Computed values

Bi₂Te₂Se (P2₁/m, monoclinic), holes in the valence band
functional: HSE06 + SOC
Seebeck coefficient α for a doping density of 1e+18/cm³ at room temperature: 1 μV K⁻¹